Calculated properties

Within r2SCAN, Sr5Sn3 [I4/mcm] is found to have an interband contribution to ε2 at 0.5 eV of 3.5, an interband contribution to ε2 at 0.75 eV of 6.7, an interband contribution to ε2 at 1 eV of 7.7, an interband contribution to ε2 at 1.25 eV of 8.8, an interband contribution to ε2 at 1.5 eV of 11 and an interband contribution to ε2 at 2 eV of 23.
Within r2SCAN, MoMnRh₂ [#139] is found to have an interband contribution to ε2 at 0.5 eV of 58, an interband contribution to ε2 at 0.75 eV of 52, an interband contribution to ε2 at 1 eV of 54, an interband contribution to ε2 at 1.25 eV of 40, an interband contribution to ε2 at 1.5 eV of 39 and an interband contribution to ε2 at 2 eV of 42.